Simulation summary

DD-PBE0 gives O interstitial in amorphous InGaZnO$_{4}$ (at a site where it rests at charge 0 as a peroxide ion, with O bonded to Ga at 1.96 Å, Zn at 2.07 Å, In at 2.38 Å, and O bonded to Ga at 2.05 Å, Ga at 2.12 Å, In at 2.38 Å, Fermi level at the conduction band minimum, against ½O2) (remark: a learned potential made the glass; not checked against measurements, and a related check on crystals missed; one site in one model) a formation energy (charge 0) of 0.78 eV. optB88-vdW//rev-vdW-DF2 gives H* on Ir(211) with 5.5 pre-adsorbed H* per nm² (surface cell area 1.82 nm²) (remark: the same calculation in rev-vdW-DF2 missed its lab check on clean surfaces) a formation energy (against H2(g)) of -0.38 eV. optB88-vdW//rev-vdW-DF2 predicts that Ru(dmbd) adsorbed on Ru(10-11) (dmbd: 2,3-dimethylbutadiene) (remark: the same calculation in rev-vdW-DF2 missed its lab check) has a formation energy (against Ru(s), CH4(g) and H2(g)) of 4.04 eV. optB88-vdW//rev-vdW-DF2 gives Ru(chd)(CO)2 adsorbed on Al-terminated RuAl(100) (chd: 1,3-cyclohexadiene) (remark: the same calculation in rev-vdW-DF2 missed its lab check) a formation energy (against Ru(s), CH4(g), H2O(g) and H2(g)) of 7.28 eV. r²SCAN gives interstitial O in a non-crystalline In-Ga-Zn mixed oxide (In:Ga:Zn = 2:3:1 by moles of metal) (site with a peroxide configuration at q = 0, O–Ga and O–In bonds of 1.94 and 2.12 Å on one O and 2.00 and 2.61 Å on the other, respectively, E$_{F}$ at the CBM, referenced to ½O$_{2}$) (remark: a learned potential made the glass; not checked against measurements, and a related check on crystals missed; one site in one model; includes a lasting rearrangement of the glass) a formation energy (charge -2) of -1.76 eV. optB88-vdW//rev-vdW-DF2 gives CH$_{3}$N(C)CHC* on Ni(111) (remark: the same calculation in rev-vdW-DF2 missed its lab check) a formation energy (against CH4(g), NH3(g) and H2(g)) of 4.76 eV. RPBE predicts that a single Cu adatom on the fcc Cu (311) surface (bulk-truncated surface) (remark: not checked against measurements) has a formation energy (against the bulk) of 0.18 eV. optB88-vdW//rev-vdW-DF2 predicts that CH$_{3}$O* on Mo(110) (remark: the same calculation in rev-vdW-DF2 missed its lab check) has a formation energy (against CH4(g), H2O(g) and H2(g)) of -0.63 eV. HISS predicts that an interface-adjacent O vacancy in the SiO$_{2}$/4H-SiC(11$\bar{2}$0) heterostructure (2.0 Å into the amorphous SiO2 from interface 1, at a site bonded to 2 Si, Fermi level at the VBM of 4H-SiC, against O2 molecules) (remark: one site in one model; the carrier is trapped on other atoms nearby; not checked against measurements) has a formation energy (charge -1) of 9.50 eV. r2SCAN+rVV10//rev-vdW-DF2 gives adsorbed Ti(CH$_{3}$) on the Si termination of C49-TiSi$_{2}$(021) (indexed with a < c < b) (remark: the same calculation in rev-vdW-DF2 missed its lab check) a formation energy (against Ti(s), CH4(g) and H2(g)) of -0.54 eV. optB88-vdW//rev-vdW-DF2 gives CH3CH(CH3)NCHCHNC(CH)CH3 adsorbed on Al/Co-terminated CoAl(110) (remark: the same calculation in rev-vdW-DF2 missed its lab check) a formation energy (against CH4(g), NH3(g) and H2(g)) of 6.13 eV. r2SCAN+rVV10//rev-vdW-DF2 gives SiCl2F adsorbed on Si-terminated ZrSi2(021) (axes c < a < b) (remark: the same calculation in rev-vdW-DF2 missed its lab check) a formation energy (against HF(g), SiH4(g), HCl(g) and H2(g)) of -4.13 eV. DD-PBE0 gives the F_O defect in a-In-Ga-Zn-O with a cation ratio of In:Ga:Zn = 2:1:1 (fourfold O site in the pristine host with Zn at 1.97 Å and In at 2.16, 2.18 and 2.26 Å, E$_{F}$ = E$_{C}$, ½F$_{2}$ and ½O$_{2}$ as references) (remark: a learned potential made the glass; not checked against measurements; one site in one model) a formation energy (charge +1) of -0.89 eV and a formation energy (charge -1) of -0.09 eV. rev-vdW-DF2 gives a CH$_{2}$CCHC surface species on ScSi(010) with Sc and Si in the topmost layer (axis lengths c < a < b) (remark: this method missed its lab check) a formation energy (against CH4(g) and H2(g)) of 4.85 eV. RPBE//rev-vdW-DF2 predicts that CHOH adsorbed on the Co/Si termination of CoSi$_{2}$(110) (remark: the same calculation in rev-vdW-DF2 missed its lab check) has a formation energy (against CH4(g), H2O(g) and H2(g)) of 1.93 eV. HSE06 predicts that a-Ga-Zn-O (Ga:Zn = 5:1) containing an O_i defect (at a site where it rests at charge 0 as a peroxide ion, with O bonded to Zn at 2.05 Å, Ga at 2.11 Å, Ga at 2.34 Å, and O bonded to Ga at 1.83 Å, Fermi level at the conduction band minimum, against ½O2) (remark: a learned potential made the glass; not checked against measurements, and a related check on crystals missed; a single hole may be bound too weakly; one site in one model) has a formation energy (charge -1) of -0.19 eV.